{"compound": "La2Rh2In3", "space_group": "C2/m", "system": "(100) surface plane, slab thickness = 9.4 Å", "method": "r2SCAN+SOC", "density of states within about 0.2 eV of the Fermi energy [states/eV per atom]": 0.715}
{"compound": "Re3CdGe2", "space_group": "P6/mmm", "method": "DFT-PBEsol", "bulk modulus B [GPa]": 198}
{"compound": "Sn8Ge3Si5", "space_group": "Pm", "method": "DFT-r2SCAN", "density of states within about 0.4 eV of the Fermi energy [states/eV per atom]": 0.090}
{"compound": "W2Pt3Pd", "space_group": "Pmm2", "system": "(110) surface plane, slab thickness = 9.0 Å", "method": "DFT-HSE06", "calculated energy band gap [eV]": 0.00}
{"compound": "MnCoGa2", "space_group": "I4/mmm", "method": "DFT-PBEsol", "density of states within about 0.4 eV of the Fermi energy [states/eV per atom]": 0.678, "maximum local spin moment [μ_B]": 2.606}
{"compound": "AgAuS2", "space_group": "P21/c", "method": "DFT-r2SCAN", "remark": "doubtful", "calculated max. energy gap near EF [eV]": 0.595}
{"compound": "FeCoNi2", "space_group": "P-3m1", "system": "(10-10) surface plane, slab thickness = 4.3 Å", "method": "DFT-HSE06", "density of states within about 0.2 eV of the Fermi energy [states/eV per atom]": 0.306, "spin polarization P close to the Fermi level [%]": -26.36, "maximum local spin moment [μ_B]": 3.252}
{"compound": "VHg2Ga", "space_group": "P4/mmm", "method": "DFT-r2SCAN", "a-axis length [Å]": 4.083, "lattice parameter c [Å]": 4.243, "ρ_calc [g/cm³]": 12.25, "mean nearest-neighbour (NN) spacing [Å]": 2.887, "average distance d_avg from Hg to the 12 nearest atoms [Å]": 2.925}
{"compound": "TiPt3Te8", "space_group": "P-3m1", "method": "r2SCAN+D3(BJ)", "density of states within about 0.4 eV of the Fermi energy [states/eV per atom]": 0.505}
{"compound": "Ga2Te5", "space_group": "I4/m", "system": "chromium-for-gallium substitution, substituted fraction x = 1/8", "method": "BLYP", "total magnetization of the cell [μ_B]": 3, "maximum local spin moment [μ_B]": 3.410}
{"compound": "MgNiIn", "space_group": "Pnma", "system": "(010) surface plane, slab thickness = 6.4 Å", "method": "DFT-r2SCAN", "E_vac − EF [eV]": 3.96}
{"compound": "PtNi2Cu3", "space_group": "R-3m", "method": "DFT-PBEsol", "bulk modulus B [GPa]": 206}
{"compound": "NiPS", "space_group": "P21/c", "system": "(010) surface plane, slab thickness = 8.2 Å", "method": "SOGGA", "density of states within about 0.2 eV of the Fermi energy [states/eV per atom]": 0.439}
{"compound": "InGaZnO4", "space_group": "R3m", "system": "rhodium-for-gallium substitution, substituted fraction x = 1/4", "method": "DFT-r2SCAN", "a-axis length [Å]": 3.341, "lattice parameter c [Å]": 25.71, "mean dopant–neighbour distance over the 5 closest atoms [Å]": 2.025, "ΔV_atom/V_atom [%]": 1.618}
{"compound": "Pb2FeTaO6", "space_group": "I4/m", "system": "(100) surface plane, slab thickness = 8.4 Å", "method": "rMS-RPBEl", "remark": "not the ground state", "ionisation energy [eV]": 5.08}
{"compound": "Sc4GeTe3", "space_group": "Cmmm", "system": "iodine-for-tellurium substitution (site 2 of 2), substituted fraction x = 1/12", "method": "r2SCAN+SOC", "density of states within about 0.4 eV of the Fermi energy [states/eV per atom]": 0.516}
{"compound": "Mg2Zr2Ti", "space_group": "I4/mmm", "system": "(110) surface plane, slab thickness = 6.4 Å", "method": "DFT (LDA)", "E_vac − EF [eV]": 3.83}
{"compound": "ZnGa2Po2Te2", "space_group": "C2", "method": "DFT (LDA)", "remark": "doubtful: it includes the strain energy of another functional's geometry", "ΔEf [eV atom⁻¹]": -0.17}
{"compound": "LiSrP", "space_group": "P-6m2", "system": "(11-20) surface plane, slab thickness = 6.4 Å", "method": "SevenNet-0 (machine-learned potential)", "E_surf [J m-2]": 0.83}
{"compound": "ilmenite NiTiO3", "system": "scandium-for-nickel substitution, substituted fraction x = 1/8", "method": "DFT-r2SCAN", "remark": "not the ground state", "a-axis length [Å]": 5.040, "lattice parameter c [Å]": 13.83, "mean dopant–neighbour distance over the 6 closest atoms [Å]": 2.103, "ΔV_atom/V_atom [%]": 1.401}
{"compound": "D019 Mg3Y", "space_group": "P63/mmc", "system": "Al substituting for Mg, 1 in 18", "method": "DFT-r2SCAN", "density of states within about 0.4 eV of the Fermi energy [states/eV per atom]": 0.660}
{"compound": "Hf8Sn", "space_group": "I4/mmm", "system": "(101) surface, 7.8 Å film", "method": "DFT-HSE06", "density of states within about 0.2 eV of the Fermi energy [states/eV per atom]": 0.972}
{"compound": "RuRh3", "space_group": "I4/mmm", "system": "(100) surface plane, slab thickness = 3.8 Å", "method": "DFT-PBEsol", "E_vac − EF [eV]": 5.19}
{"compound": "ZrTi2N3", "space_group": "P-62c", "method": "DFT-r2SCAN", "average volume per atom [Å³ per atom]": 11.7}